When an individual H atom on an unsupported graphene layer without defects is calculated with transition-state theory on rev-vdW-DF2 on r²SCAN+rVV10 geometries (remark: not checked against measurements; the atom probably desorbs more easily than it passes; rough, by a factor of ten or more; no tunnelling), the log10 of the rate constant in s⁻¹ for crossing the barrier through the sheet from the landing site at 25 °C is -55.0 and the log10 of the rate constant in s⁻¹ for crossing the barrier through the sheet from the landing site at 400 °C is -16.9. We ran RPBE on r²SCAN+rVV10 geometries on single Fe atom on free-standing monolayer 1H-MoSe$_{2}$ with a single Mo vacancy (remark: the same calculation in r2SCAN+rVV10 missed its lab check) and found that its adsorption energy at the most stable site, relative to the isolated atom (positive = bound) is 7.55 eV and its energy at the most stable site relative to an adatom on the pristine sheet is -6.38 eV. We ran transition-state theory on r²SCAN+rVV10 on the reaction RuO4 → RuO3* + O* at a full inhibitor layer of aniline (bound by aniline → C6H6N* + ½ H2; 5.4 per nm²) on bare Cu(111) slab (supercell area 1.48 nm², p$_{gas}$ = 10 Pa) (remark: not checked against measurements; from a constrained structure, not a true saddle; the final products' energy is unknown; the top may be a constrained point on the way into the layer; with estimated vibrations) and found that its log10(r$_{net}$ / s⁻¹) per site at 150 °C, competing reactions neglected is -35.2, its log10(r$_{net}$ / s⁻¹) per site at 250 °C, competing reactions neglected is -28.4 and its log10(r$_{net}$ / s⁻¹) per site at 350 °C, competing reactions neglected is -23.7. We ran ωB97M-V//ωB97X-D3(BJ) on the gas-phase ion-pair formation e⁻ + SnMe3(OSiH3) → SnMe2(OSiH3)⁺ + CH3⁻ + e⁻ (remark: not checked against measurements) and found that its E$_{th}$ (thermochemical, 0 K) is 9.62 eV.